Simulation summary

baddeleyite (zirconium(IV) oxide), Sb(Zr) center, total magnetic moment 0 μB for q = +1 and 1 μB for q = 0 by HISS (remark: one charge is never the lowest (negative U); such values missed their lab check) → relaxation energy (charge +1, from the geometry of charge 0) 1.72 eV, Huang Rhys factor (charge +1, from the geometry of charge 0) 34, effective phonon energy (charge +1, along the +1/0 configuration coordinate) 47 meV, relaxation energy (charge 0, from the geometry of charge +1) 1.61 eV, Huang Rhys factor (charge 0, from the geometry of charge +1) 37, effective phonon energy (charge 0, along the +1/0 configuration coordinate) 39 meV
rhombohedral lanthanum aluminium oxide, N(O) center, M_tot = 1 μ_B at q = +2, M_tot = 2 μ_B at q = +1, metastable state at q = +1 by HSE (remark: one charge is never the lowest (negative U); a lower electronic state was found; such barriers missed their lab check, and real ones can be far lower) → classical capture barrier from the configuration-coordinate curves (hole capture at charge +1) 2.41 eV
reaction Al(N(CH3)2)(hfac)* → Al(hfac)* + N(CH3)2* on Al/Cu-terminated θ-CuAl2(101), hfac: hexafluoroacetylacetonate by harmonic transition-state theory on rev-vdW-DF2 (remark: this method missed its lab check on barriers) → log10 of the forward rate constant in s⁻¹ (200 °C) 2.7, log10 of the forward rate constant in s⁻¹ (300 °C) 4.6, log10 of the forward rate constant in s⁻¹ (400 °C) 6.0, log10 of the backward rate constant in s⁻¹ (300 °C, per site at unit coverages) 9.4
4-atom Zn cluster on the Cu(100) surface, adsorption only, no surface reaction by r2SCAN+rVV10 (remark: this method missed its lab check; a larger cell may hold a lower, longer shape) → energy of the heaped or upright form less the flat-lying form 1.20 eV
4H-SiC in P63mc, As on Si's site next to Ti on Si's site, 4H polytype, charge 0, spin 1/2, on the hexagonal site of Si and the quasi-cubic site of Si, about Cs symmetry, nucleus: Ti with 4 C at 2.01 to 2.13 Å, part of the defect and with the most spin by PBEsol on HSE06 geometries (remark: not checked against measurements) → quadrupole coupling eQVzz/h of ⁴⁷Ti -23.1 MHz
gas-phase dissociative ionization e⁻ + MnEt(CO)5 → MnEt(CO)4 + CO⁺ + 2 e⁻ by ωB97M-V//ωB97X-D3(BJ) (remark: not checked against measurements) → thermochemical threshold energy at 0 K 15.08 eV
α-AlF3(01-12) with one added AlF3 unit, ligand transfer F* + BBr3 → Br* + BFBr2, which hands Br to the added Al atom (originally bonded to 5 F), 1.92 nm² cell by ωB97M-V//r2SCAN+rVV10 (remark: not checked against measurements) → energy of the most strongly bound state found (relative to the separated reactants) -1.60 eV, reaction energy (from the most strongly bound state found to the separated products) 1.21 eV
a-In–Ga–Zn–O with cation ratio In:Ga:Zn = 2:1:1, O atom (bonded to 3 In and 1 Ga; 2.96 Å from the defect) at an O vacancy (charge 0; the missing O was bonded to 1 In, 2 Ga and 1 Zn; nearest metals Ga at 1.6 Å, Ga at 1.6 Å, In at 2.2 Å, Zn at 2.4 Å and In at 3.7 Å) by HSE06 on r2SCAN geometries (remark: such values missed their lab check; a learned potential made the glass) → quadrupole coupling C_Q of ¹⁷O -1.47 MHz
adsorbate-free AlAs(001)-c(4×4)β, reaction HCl(g) → Cl* + H* (dissociative adsorption) at the two atoms of one dimer (bare As and bare As), middle dimer of its block, 1.28 nm² cell by r2SCAN+rVV10 → zero-point correction to the activation barrier (from the adsorbed state) -0.03 eV, zero-point correction to the transition-state energy (relative to the separated reactants) -0.01 eV, zero-point correction to the adsorption energy before reaction 0.02 eV, zero-point correction to the reaction energy (from the separated reactants to the product) 0.04 eV
ZrSiO4 in I41/amd, F on O's site next to N on O's site, charge +1, spin 1/2, about Cs symmetry, nucleus: O with 1 Si at 1.63 Å and 2 Zr at 2.12 to 2.33 Å, 2.99 Å from the atom with the most spin, mean of 2 alike by HSE → isotropic ¹⁷O hyperfine coupling a -3.63 MHz, axial ¹⁷O hyperfine coupling b (A∥ = a + 2b) -2.07 MHz, quadrupole coupling eQVzz/h of ¹⁷O -2.90 MHz, field-gradient asymmetry η 0.79, net spin on the atom (in its Voronoi cell) 0.012 electrons, net s spin on the atom (in its PAW sphere) 0.001 electrons
gaseous ClF3, name: chlorine trifluoride by binary-encounter-Bethe (BEB) theory on G0W0 levels//ωB97X-D3(BJ) (remark: this method missed its lab check) → peak total electron-impact ionization cross section 6.65 Å²
Ge(100)-(2×1), with one H on each dimer atom, adsorbed product of the step Ge-H* + ZnEt2 → Ge-Et* + ZnHEt, coverage 0.78 per nm² by r2SCAN on r2SCAN+rVV10 geometries (remark: the product may have lower forms) → shift of the vacuum level by the adsorbate (relative to the adsorbate-free surface) -0.19 eV